crystal  system  theory  remark  mean H-Ru ICOHP (added H bonded to 3 Ru, in an fcc hollow) [eV]  mean H-Ru bond order ICOBI (added H bonded to 3 Ru, in an fcc hollow)
initially bare Ru(0001), after adsorbing 15.9 H per nm²  0.76 nm² cell  r2SCAN+rVV10  from a provisional projection  -1.60  0.23